First-principles data

DFT-HSE06 predicts that the (110) surface of Hf4NiGe4 in C2/m (13.8 Å film) has a density of states within about 0.2 eV of the Fermi energy of 0.447 states/eV per atom.